Calculated properties

ordered In0.125Al0.875As (space group R3m), Ga_Al (site 2 of 7), on 1 of 21 sublattice sites by DFT (PBEsol) => substitution energy 0.3 eV
GaAgPd2 (110) surface (space group P4/mmm), 4.1-Å-thick slab by r2SCAN meta-GGA => work function 4.4 eV
BeSrSbH (11-20) surface (space group P3m1), 16.8-Å-thick slab by r2SCAN meta-GGA => electron affinity 3.0 eV
Ga4Sc2La (001) surface (space group Immm), 8.8-Å-thick slab by r2SCAN+SOC => work function 3.3 eV
Mg2GeO4 (space group Pbam) by MACE-MPA-0+D3(BJ) (machine-learned potential) => bulk modulus 124 GPa; vs observed: Mg2GeO4 (olivine, Pnma): bulk modulus 120 GPa (single crystal, 298 K, adiabatic)
ScHf4N5 (space group C2/m) by HSE12s => density of states within about 0.4 eV of the Fermi level 0.220 states/eV per atom
Cr2Rh3Zn (space group P4/mmm), (101) surface, 8.5 Å film by r2SCAN meta-GGA => work function 4.1 eV
BaH2At (space group Cm), Se_At (22-fold site), on 1 of 8 sublattice sites by HSE06 hybrid DFT (remark: doubtful: it includes the strain energy of another functional's geometry) => substitution energy 2.4 eV